Relaxed structures from a DFT study of Co on Al's site at the threading edge (a-type) dislocation in AlN (P63mc)

They can include metastable forms and reference structures, such as a clean host or a free molecule. Learned potentials proposed many of the starting structures, and made any amorphous part.

The defect in the dipole's cell (Al339CoN340, charge -1, net moment 3 μB), relaxed in r2SCAN:
680
Lattice="26.4386 0 -0.0002 1.6211 26.9622 -0.0001 0 0 9.9566" pbc="T T T"
Co 21.016 19.325 0.036
Al 19.978 21.97 0.058
N 8.997 9.065 1.825
N 22.23 16.197 1.82
N 25.112 16.37 1.848
N 23.599 18.96 1.808
N 22.157 0.148 1.899
N 18.888 0.206 1.901
N 25.457 0.241 1.898
N 2.346 0.413 1.897
N 15.559 0.399 1.899
N 5.669 0.59 1.899
N 12.245 0.587 1.901
N 8.959 0.673 1.901
N 20.549 2.826 1.896
N 23.781 2.824 1.896
N 0.614 2.921 1.897
N 17.301 2.918 1.9
N 3.93 3.092 1.899
N 13.994 3.102 1.901
N 7.291 3.304 1.902
N 10.641 3.314 1.904
N 18.995 5.529 1.895
N 22.174 5.478 1.892
N 25.36 5.51 1.893
N 2.146 5.631 1.899
N 15.788 5.658 1.901
N 5.439 5.848 1.907
N 12.501 5.884 1.909
N 8.983 6.253 1.935
N 20.66 8.192 1.884
N 23.724 8.174 1.883
N 17.62 8.304 1.886
N 26.78 8.258 1.884
N 3.344 8.444 1.882
N 14.639 8.497 1.884
N 6.226 8.732 1.86
N 11.772 8.777 1.86
N 22.204 10.876 1.873
N 25.192 10.917 1.873
N 19.226 10.972 1.877
N 1.702 11.098 1.877
N 16.295 11.179 1.881
N 4.606 11.354 1.874
N 13.391 11.406 1.875
N 7.498 11.615 1.861
N 10.493 11.633 1.861
N 20.74 13.616 1.863
N 23.694 13.565 1.857
N 26.615 13.749 1.868
N 17.843 13.871 1.879
N 3.078 14.006 1.876
N 14.924 14.073 1.878
N 6.003 14.227 1.873
N 8.996 14.312 1.872
N 11.992 14.257 1.874
N 19.392 16.562 1.876
N 1.551 16.663 1.873
N 16.458 16.751 1.878
N 4.489 16.868 1.877
N 13.506 16.911 1.88
N 7.484 16.979 1.878
N 10.504 16.992 1.879
N 26.375 19.308 1.864
N 18.08 19.412 1.874
N 2.884 19.501 1.876
N 5.913 19.625 1.881
N 15.09 19.561 1.884
N 8.981 19.678 1.884
N 12.049 19.656 1.885
N 24.043 21.773 1.899
N 20.003 22.001 1.862
N 27.378 22.034 1.889
N 16.866 22.149 1.894
N 4.173 22.204 1.889
N 7.368 22.309 1.89
N 10.54 22.335 1.891
N 13.701 22.281 1.892
N 22.122 24.418 1.905
N 25.487 24.509 1.9
N 2.396 24.708 1.894
N 18.728 24.679 1.899
N 15.432 24.849 1.898
N 5.692 24.875 1.894
N 8.947 24.971 1.896
N 12.181 24.963 1.897
N 21.043 19.279 2.016
Al 22.228 17.918 2.436
Al 25.063 18.142 2.444
Al 22.632 20.463 2.441
Al 25.825 21.037 2.45
Al 18.441 21.179 2.444
Al 20.354 23.69 2.448
Al 18.912 2.013 2.476
Al 22.161 1.957 2.474
Al 25.432 2.039 2.476
Al 2.303 2.203 2.477
Al 15.612 2.192 2.477
Al 5.639 2.391 2.478
Al 12.287 2.39 2.478
Al 8.967 2.486 2.478
Al 20.574 4.624 2.478
Al 23.771 4.622 2.478
Al 0.557 4.714 2.479
Al 17.366 4.717 2.48
Al 3.829 4.878 2.483
Al 14.104 4.893 2.483
Al 7.183 5.09 2.505
Al 10.745 5.109 2.5
Al 19.104 7.326 2.482
Al 22.186 7.274 2.48
Al 25.277 7.306 2.481
Al 1.91 7.422 2.484
Al 16.056 7.454 2.485
Al 4.914 7.614 2.487
Al 13.075 7.649 2.488
Al 7.751 7.922 2.493
Al 10.263 7.953 2.498
Al 20.689 9.985 2.478
Al 23.709 9.965 2.477
Al 17.7 10.104 2.481
Al 26.717 10.052 2.479
Al 3.236 10.242 2.48
Al 14.765 10.302 2.48
Al 6.139 10.511 2.477
Al 11.867 10.551 2.478
Al 9 10.764 2.476
Al 22.204 12.657 2.471
Al 25.196 12.699 2.472
Al 19.23 12.763 2.476
Al 1.696 12.894 2.475
Al 16.322 12.987 2.477
Al 4.604 13.144 2.477
Al 13.406 13.196 2.479
Al 7.518 13.367 2.481
Al 10.483 13.384 2.481
Al 23.707 15.329 2.457
Al 20.725 15.392 2.463
Al 26.622 15.536 2.468
Al 17.868 15.683 2.472
Al 3.077 15.801 2.475
Al 14.941 15.87 2.478
Al 6.012 16.003 2.48
Al 11.988 16.032 2.481
Al 8.998 16.083 2.481
Al 19.505 18.39 2.471
Al 1.464 18.459 2.471
Al 16.552 18.548 2.473
Al 4.429 18.654 2.476
Al 13.55 18.697 2.479
Al 7.459 18.761 2.478
Al 10.511 18.774 2.479
Al 2.611 21.271 2.465
Al 15.254 21.344 2.471
Al 5.799 21.406 2.472
Al 12.108 21.441 2.475
Al 8.961 21.463 2.475
Al 23.833 23.575 2.462
Al 27.213 23.81 2.466
Al 17.04 23.93 2.466
Al 4.082 23.987 2.471
Al 7.339 24.097 2.474
Al 10.562 24.125 2.475
Al 13.782 24.069 2.474
Al 22.134 26.25 2.469
Al 25.443 26.314 2.471
Al 2.338 26.495 2.473
Al 18.803 26.456 2.471
Al 15.488 26.642 2.474
Al 5.66 26.666 2.474
Al 8.948 26.769 2.475
Al 12.207 26.761 2.475
N 7.719 7.837 4.347
N 10.292 7.855 4.348
N 9.002 10.734 4.334
N 20.705 15.349 4.34
N 23.725 15.292 4.331
N 22.239 17.847 4.3
N 25.078 18.114 4.316
N 18.909 2.038 4.388
N 22.163 1.98 4.387
N 25.436 2.067 4.385
N 2.306 2.234 4.387
N 15.609 2.22 4.389
N 5.645 2.42 4.392
N 12.282 2.417 4.394
N 8.967 2.51 4.393
N 20.575 4.637 4.382
N 23.772 4.636 4.382
N 0.555 4.732 4.383
N 17.369 4.731 4.385
N 3.827 4.901 4.388
N 14.108 4.912 4.39
N 7.204 5.126 4.396
N 10.733 5.138 4.397
N 19.109 7.321 4.374
N 22.187 7.273 4.373
N 25.274 7.305 4.373
N 1.899 7.415 4.371
N 16.07 7.441 4.373
N 4.885 7.59 4.366
N 13.107 7.621 4.367
N 20.686 9.971 4.366
N 23.711 9.953 4.365
N 26.725 10.036 4.366
N 17.693 10.083 4.369
N 3.244 10.221 4.367
N 14.759 10.277 4.37
N 6.145 10.482 4.359
N 11.863 10.52 4.359
N 22.203 12.636 4.355
N 19.211 12.734 4.361
N 25.213 12.675 4.356
N 1.716 12.87 4.364
N 16.305 12.959 4.369
N 4.622 13.121 4.365
N 13.391 13.172 4.367
N 7.529 13.346 4.356
N 10.477 13.363 4.357
N 26.642 15.512 4.353
N 17.847 15.648 4.364
N 3.094 15.779 4.365
N 14.926 15.848 4.37
N 6.023 15.987 4.365
N 11.979 16.016 4.367
N 8.998 16.07 4.365
N 19.477 18.328 4.366
N 1.469 18.439 4.361
N 16.544 18.531 4.371
N 4.432 18.645 4.37
N 13.545 18.687 4.374
N 7.46 18.756 4.372
N 10.509 18.769 4.373
N 22.64 20.551 4.374
N 25.82 21.048 4.381
N 18.412 21.177 4.368
N 2.607 21.28 4.381
N 15.252 21.347 4.381
N 5.797 21.416 4.38
N 12.108 21.447 4.381
N 8.96 21.471 4.38
N 23.833 23.612 4.39
N 20.363 23.754 4.376
N 27.213 23.839 4.383
N 4.083 24.012 4.383
N 17.037 23.957 4.388
N 7.341 24.117 4.384
N 10.562 24.142 4.384
N 13.78 24.087 4.386
N 22.132 26.28 4.392
N 25.447 26.346 4.388
N 2.342 26.528 4.385
N 18.801 26.493 4.387
N 5.665 26.696 4.387
N 15.484 26.67 4.389
N 8.951 26.793 4.388
N 12.205 26.784 4.389
Al 5.428 5.857 4.943
Al 12.518 5.89 4.942
Al 8.99 6.311 4.865
Al 8.999 9.007 4.946
Al 22.23 16.168 4.949
Al 23.561 18.929 4.932
Al 21.074 19.114 4.944
Al 24.028 21.774 4.947
Al 18.886 0.229 4.963
Al 22.157 0.169 4.961
Al 25.457 0.267 4.962
Al 2.347 0.441 4.963
Al 15.559 0.423 4.966
Al 5.67 0.614 4.963
Al 12.246 0.606 4.964
Al 8.96 0.691 4.963
Al 20.549 2.842 4.964
Al 23.782 2.842 4.963
Al 0.613 2.945 4.963
Al 17.301 2.938 4.963
Al 3.929 3.118 4.962
Al 13.996 3.124 4.962
Al 7.292 3.331 4.956
Al 10.642 3.337 4.956
Al 19.001 5.537 4.963
Al 22.175 5.488 4.964
Al 25.357 5.523 4.962
Al 2.136 5.644 4.959
Al 15.8 5.667 4.959
Al 20.661 8.191 4.966
Al 23.723 8.175 4.966
Al 17.624 8.297 4.967
Al 26.777 8.255 4.966
Al 3.338 8.431 4.967
Al 14.647 8.481 4.968
Al 6.23 8.7 4.959
Al 11.77 8.739 4.96
Al 22.202 10.87 4.966
Al 25.198 10.908 4.966
Al 19.219 10.961 4.967
Al 1.711 11.084 4.966
Al 16.288 11.161 4.967
Al 4.618 11.333 4.965
Al 13.383 11.384 4.967
Al 7.511 11.588 4.965
Al 10.485 11.605 4.966
Al 20.73 13.602 4.963
Al 23.7 13.553 4.961
Al 26.625 13.735 4.962
Al 17.832 13.851 4.963
Al 3.093 13.986 4.964
Al 14.914 14.054 4.968
Al 6.016 14.208 4.967
Al 11.983 14.238 4.969
Al 8.998 14.297 4.967
Al 25.108 16.359 4.952
Al 19.387 16.525 4.961
Al 1.555 16.643 4.962
Al 16.459 16.733 4.969
Al 4.494 16.853 4.968
Al 13.503 16.896 4.971
Al 7.487 16.97 4.969
Al 10.504 16.983 4.97
Al 26.339 19.279 4.962
Al 18.108 19.384 4.981
Al 2.867 19.489 4.969
Al 15.104 19.548 4.973
Al 5.907 19.622 4.97
Al 8.981 19.677 4.97
Al 12.055 19.651 4.971
Al 27.362 22.043 4.959
Al 4.165 22.216 4.965
Al 16.871 22.157 4.97
Al 7.366 22.319 4.967
Al 10.543 22.343 4.968
Al 13.71 22.286 4.969
Al 22.125 24.443 4.962
Al 25.482 24.531 4.96
Al 2.391 24.732 4.963
Al 18.726 24.706 4.973
Al 5.691 24.896 4.965
Al 15.436 24.866 4.967
Al 8.949 24.987 4.965
Al 12.184 24.977 4.966
Al 19.9 22.086 5.054
N 6.226 8.732 6.839
N 11.772 8.777 6.838
N 8.997 9.065 6.803
N 7.498 11.615 6.84
N 10.493 11.633 6.84
N 20.74 13.617 6.84
N 23.695 13.566 6.835
N 26.615 13.749 6.847
N 22.233 16.189 6.797
N 25.113 16.372 6.828
N 19.393 16.556 6.848
N 23.613 18.957 6.782
N 21.047 19.231 6.811
N 26.376 19.304 6.843
N 20 21.996 6.837
N 22.157 0.148 6.878
N 18.888 0.205 6.879
N 25.457 0.241 6.876
N 2.347 0.413 6.875
N 15.56 0.398 6.879
N 5.669 0.59 6.877
N 12.245 0.587 6.879
N 8.959 0.673 6.88
N 20.549 2.826 6.874
N 23.781 2.823 6.874
N 0.614 2.921 6.875
N 17.301 2.918 6.878
N 3.93 3.092 6.877
N 13.994 3.102 6.88
N 7.291 3.304 6.881
N 10.641 3.314 6.882
N 18.995 5.529 6.873
N 22.174 5.478 6.87
N 25.36 5.51 6.872
N 2.146 5.631 6.877
N 15.788 5.658 6.879
N 5.439 5.848 6.885
N 12.502 5.883 6.888
N 8.983 6.253 6.913
N 20.66 8.192 6.862
N 23.724 8.174 6.861
N 17.62 8.304 6.864
N 26.78 8.258 6.862
N 3.344 8.444 6.86
N 14.639 8.497 6.862
N 22.204 10.876 6.851
N 25.193 10.917 6.851
N 19.226 10.973 6.855
N 1.702 11.098 6.856
N 16.295 11.18 6.86
N 4.606 11.354 6.853
N 13.391 11.406 6.853
N 17.843 13.871 6.856
N 3.079 14.005 6.854
N 14.924 14.073 6.857
N 6.003 14.227 6.852
N 8.996 14.312 6.851
N 11.992 14.257 6.853
N 1.552 16.662 6.851
N 16.46 16.751 6.857
N 4.489 16.868 6.855
N 13.507 16.91 6.858
N 7.484 16.979 6.857
N 10.505 16.992 6.858
N 18.086 19.412 6.854
N 2.885 19.501 6.855
N 5.914 19.625 6.86
N 15.094 19.559 6.862
N 8.981 19.678 6.862
N 12.051 19.655 6.863
N 24.058 21.778 6.858
N 27.381 22.034 6.864
N 16.864 22.149 6.865
N 4.174 22.205 6.867
N 7.368 22.309 6.868
N 10.54 22.335 6.869
N 13.702 22.28 6.869
N 22.122 24.415 6.884
N 25.488 24.509 6.877
N 2.396 24.708 6.872
N 18.73 24.676 6.88
N 15.432 24.849 6.875
N 5.692 24.875 6.872
N 8.947 24.971 6.874
N 12.181 24.963 6.875
Al 22.204 12.658 7.449
Al 23.708 15.33 7.443
Al 20.727 15.393 7.449
Al 26.622 15.536 7.448
Al 22.226 17.919 7.413
Al 25.065 18.14 7.444
Al 22.671 20.47 7.407
Al 25.832 21.039 7.429
Al 18.43 21.178 7.435
Al 2.612 21.272 7.443
Al 5.799 21.407 7.45
Al 23.84 23.574 7.442
Al 20.361 23.682 7.446
Al 27.214 23.81 7.444
Al 17.038 23.929 7.447
Al 4.082 23.987 7.449
Al 22.134 26.249 7.449
Al 25.444 26.314 7.449
Al 18.912 2.012 7.454
Al 22.161 1.956 7.453
Al 25.432 2.039 7.454
Al 2.303 2.204 7.455
Al 15.613 2.191 7.457
Al 5.639 2.391 7.456
Al 12.287 2.39 7.457
Al 8.967 2.486 7.456
Al 20.574 4.624 7.456
Al 23.771 4.621 7.456
Al 0.557 4.714 7.458
Al 17.366 4.716 7.458
Al 3.829 4.878 7.461
Al 14.105 4.892 7.461
Al 7.184 5.091 7.483
Al 10.745 5.109 7.479
Al 19.104 7.326 7.46
Al 22.186 7.274 7.458
Al 25.277 7.306 7.459
Al 1.91 7.422 7.463
Al 16.056 7.454 7.463
Al 4.914 7.614 7.466
Al 13.075 7.649 7.466
Al 7.751 7.922 7.471
Al 10.263 7.953 7.476
Al 20.689 9.985 7.457
Al 23.709 9.966 7.456
Al 17.701 10.104 7.459
Al 26.717 10.052 7.458
Al 3.236 10.242 7.458
Al 14.765 10.302 7.459
Al 6.139 10.511 7.455
Al 11.867 10.551 7.457
Al 9 10.764 7.455
Al 25.197 12.699 7.451
Al 19.23 12.764 7.455
Al 1.696 12.894 7.454
Al 16.323 12.987 7.456
Al 4.604 13.144 7.455
Al 13.406 13.196 7.457
Al 7.518 13.367 7.459
Al 10.484 13.384 7.46
Al 17.871 15.684 7.457
Al 3.077 15.801 7.454
Al 14.942 15.87 7.458
Al 6.013 16.003 7.458
Al 11.989 16.032 7.46
Al 8.998 16.083 7.459
Al 19.521 18.39 7.462
Al 1.466 18.458 7.452
Al 16.557 18.547 7.461
Al 4.43 18.654 7.455
Al 13.552 18.697 7.458
Al 7.46 18.761 7.456
Al 10.512 18.774 7.457
Al 15.253 21.343 7.451
Al 12.108 21.441 7.454
Al 8.961 21.463 7.453
Al 7.339 24.097 7.452
Al 10.562 24.125 7.453
Al 13.782 24.068 7.452
Al 2.338 26.495 7.451
Al 18.805 26.453 7.455
Al 15.488 26.641 7.453
Al 5.66 26.666 7.452
Al 8.948 26.769 7.453
Al 12.207 26.761 7.453
N 22.196 17.863 9.243
N 1.898 7.415 9.35
N 4.885 7.591 9.344
N 13.107 7.62 9.346
N 7.719 7.837 9.325
N 10.292 7.855 9.326
N 20.686 9.97 9.345
N 23.711 9.953 9.343
N 26.724 10.037 9.345
N 17.692 10.082 9.347
N 3.244 10.222 9.346
N 14.759 10.276 9.348
N 6.144 10.482 9.337
N 11.863 10.52 9.337
N 9.002 10.734 9.312
N 22.202 12.634 9.333
N 19.211 12.732 9.34
N 25.21 12.678 9.335
N 1.713 12.872 9.342
N 16.305 12.957 9.348
N 4.621 13.121 9.343
N 13.392 13.172 9.345
N 7.528 13.346 9.335
N 10.477 13.363 9.335
N 20.702 15.342 9.323
N 23.714 15.298 9.315
N 26.634 15.517 9.332
N 17.847 15.643 9.347
N 3.09 15.78 9.344
N 14.926 15.848 9.349
N 6.022 15.987 9.343
N 11.979 16.017 9.346
N 8.998 16.07 9.343
N 25.048 18.128 9.311
N 19.444 18.304 9.327
N 1.459 18.441 9.341
N 4.429 18.645 9.348
N 22.724 20.604 9.307
N 18.389 21.182 9.346
N 18.908 2.034 9.366
N 22.162 1.978 9.365
N 25.436 2.068 9.364
N 2.307 2.235 9.365
N 15.612 2.215 9.368
N 5.646 2.42 9.37
N 12.282 2.416 9.372
N 8.967 2.51 9.372
N 20.575 4.635 9.361
N 23.772 4.635 9.36
N 0.555 4.732 9.361
N 17.369 4.729 9.363
N 3.827 4.901 9.366
N 14.109 4.91 9.368
N 7.204 5.127 9.374
N 10.733 5.138 9.376
N 19.109 7.321 9.352
N 22.187 7.273 9.351
N 25.274 7.305 9.351
N 16.07 7.44 9.352
N 16.533 18.533 9.353
N 13.541 18.689 9.352
N 7.459 18.756 9.35
N 10.507 18.77 9.351
N 25.841 21.062 9.359
N 2.612 21.282 9.359
N 5.798 21.416 9.358
N 12.106 21.448 9.359
N 15.247 21.35 9.36
N 8.96 21.471 9.358
N 23.849 23.622 9.371
N 20.378 23.706 9.364
N 27.218 23.843 9.362
N 4.085 24.013 9.362
N 17.034 23.955 9.366
N 7.341 24.117 9.362
N 10.562 24.142 9.362
N 13.779 24.088 9.364
N 22.131 26.274 9.371
N 25.45 26.35 9.366
N 2.344 26.53 9.364
N 18.806 26.474 9.369
N 5.666 26.696 9.365
N 15.484 26.669 9.368
N 8.951 26.793 9.366
N 12.205 26.785 9.367
Al 8.99 6.311 9.843
Al 18.886 0.223 9.941
Al 22.157 0.166 9.939
Al 25.459 0.269 9.94
Al 2.347 0.442 9.942
Al 15.563 0.414 9.944
Al 5.67 0.614 9.941
Al 12.247 0.606 9.942
Al 8.96 0.691 9.941
Al 20.548 2.84 9.942
Al 23.782 2.842 9.941
Al 0.614 2.946 9.941
Al 17.301 2.936 9.942
Al 3.93 3.118 9.94
Al 13.998 3.121 9.94
Al 7.292 3.331 9.934
Al 10.643 3.337 9.934
Al 19 5.537 9.941
Al 22.175 5.488 9.942
Al 25.357 5.522 9.941
Al 2.136 5.644 9.937
Al 15.8 5.666 9.937
Al 5.428 5.857 9.922
Al 12.519 5.889 9.92
Al 20.661 8.19 9.944
Al 23.723 8.175 9.944
Al 17.624 8.296 9.945
Al 26.776 8.255 9.944
Al 3.338 8.432 9.945
Al 14.648 8.48 9.946
Al 6.229 8.7 9.938
Al 11.77 8.739 9.938
Al 8.999 9.007 9.925
Al 22.202 10.869 9.944
Al 25.197 10.91 9.944
Al 19.218 10.96 9.945
Al 1.71 11.085 9.944
Al 16.288 11.161 9.945
Al 4.618 11.333 9.944
Al 13.383 11.384 9.945
Al 7.511 11.588 9.943
Al 10.485 11.605 9.944
Al 20.73 13.601 9.942
Al 23.695 13.558 9.939
Al 26.622 13.74 9.94
Al 17.833 13.851 9.941
Al 3.091 13.987 9.943
Al 14.915 14.054 9.946
Al 6.016 14.209 9.946
Al 11.983 14.238 9.947
Al 8.998 14.297 9.945
Al 22.215 16.201 9.915
Al 25.097 16.37 9.929
Al 19.394 16.539 9.932
Al 1.549 16.646 9.94
Al 16.462 16.735 9.945
Al 4.492 16.853 9.946
Al 13.504 16.897 9.949
Al 7.486 16.97 9.948
Al 10.503 16.983 9.948
Al 23.485 18.94 9.9
Al 26.322 19.286 9.939
Al 18.118 19.383 9.947
Al 2.861 19.49 9.946
Al 5.905 19.622 9.948
Al 8.979 19.677 9.948
Al 12.052 19.652 9.949
Al 24.057 21.784 9.93
Al 27.372 22.046 9.939
Al 4.168 22.217 9.944
Al 7.366 22.319 9.945
Al 10.542 22.343 9.946
Al 13.708 22.287 9.947
Al 22.127 24.43 9.939
Al 25.487 24.536 9.938
Al 2.393 24.734 9.941
Al 18.74 24.671 9.949
Al 5.692 24.896 9.943
Al 15.437 24.865 9.945
Al 8.949 24.987 9.944
Al 12.184 24.977 9.944
Al 15.1 19.551 9.951
Al 16.874 22.156 9.952
